With HSE06 hybrid DFT, we obtain for Cu3 Fe1 Ga1 O9 Rh3 (space group No. 156) a theoretical band gap of 1.69 eV.
Calculations on Mn3 Pd1 (202̄1) (space group No. 194) with r2SCAN meta-GGA yield a specific surface energy of 1.54 J m⁻².
Calculations on Fe6 Zn1 (space group No. 12) with r2SCAN meta-GGA yield a ρ of 7.90 g/cm³, a signed distance to the hull of all other phases (positive above) of 8 meV per atom, an energy of cohesion of 4.21 eV per atom and a N(EF) of 0.63 per eV per atom.
Calculations on Au1 Bi1 Hf1 Te4 (space group No. 8) with r2SCAN+rVV10 yield a ρ of 8.19 g/cm³, a signed distance to the hull of all other phases (positive above) of 67 meV per atom and an energy of cohesion of 3.75 eV per atom.
With r2SCAN+U, we obtain for Fe1 Ni1 O6 Y2 (space group No. 14) a ΔEf of -2.68 eV per atom.
With r2SCAN meta-GGA, we obtain for Ca1 Ru2 Se5 (space group No. 31) a ΔEf of -0.75 eV per atom.
With r2SCAN+rVV10, we obtain for Cu1 Ge3 Ni3 Si1 (space group No. 6) a ρ of 7.61 g/cm³ and a N(EF) of 0.338 per eV per atom.
Calculations on Cr1 Mo5 Te6 (space group No. 6) with r2SCAN+rVV10 yield a ΔEf of -0.20 eV per atom.
Calculations on Al4 Co1 Fe3 (space group No. 123) with r2SCAN meta-GGA yield a ΔEf of -0.27 eV per atom.
With r2SCAN+U, we obtain for O5 Ti4 (space group No. 87) a G-modulus of 100 GPa and a tensile modulus of 253 GPa.
Calculations on Au1 Cs1 Hg1 (space group No. 14) with r2SCAN meta-GGA yield a magnetic moment of 0.00 μB/atom.
Experimentally, BaSe (phase not stated) has a band gap of 3.42 eV (2 K, indirect, X-Γ). Calculations on CsCl-type BaSe with HSE06 hybrid DFT yield a theoretical band gap of 2.05 eV.
Calculations on Se4 Zr1 (space group No. 2) with r2SCAN+rVV10 yield a V/N of 24.8 Å^3/atom.
Calculations on the (01-12) surface of Zn2SnSb2Te (space group R3m) with r2SCAN+rVV10 yield a specific surface energy of 0.49 J m⁻².
With HSE06 hybrid DFT, we obtain for O4 Ru1 Ta1 (space group No. 109) a theoretical direct band gap of 1.72 eV.
With r2SCAN meta-GGA, we obtain for Mg2 Ti3 (space group No. 63) a V/N of 19.3 Å^3/atom.